Simulation summary

Ni₈Mg₂YLa (R3m)
functional: r2SCAN
E_f: -0.29 eV per atom

AuCuSe₂ (C2/m)
functional: r²SCAN+rVV10
E_f: -0.10 eV per atom

ZrInCuTe₂Se (Cmcm)
functional: r²SCAN+rVV10
E_f: -0.74 eV per atom

BaN₂Br₂ (P3̄m1)
functional: r²SCAN+rVV10
E_f: -1.49 eV per atom

CeCrAs₂O₈ (P3̄)
functional: r²SCAN+U
E_f: -2.19 eV per atom

EuN₂H₆Cl₂ (C2/m)
functional: r²SCAN+rVV10
E_f: -1.04 eV per atom

Sn₄Au₄ZrHf₂ (I4̄2m)
functional: r2SCAN
E_f: -0.46 eV per atom

yttrium fluoroselenide (R3̄m)
functional: r2SCAN
E_f: -3.18 eV per atom